crystal	symmetry	theory	result
Ta<sub>3</sub>As<sub>2</sub>Te<sub>2</sub>	R3m, #160	DFT (r2SCAN)	ΔE<sub>f</sub> -0.5 eV per atom
YBiO<sub>2</sub>I<sub>2</sub>	P4mm, #99	r2SCAN+rVV10	average volume per atom 24 Å³/atom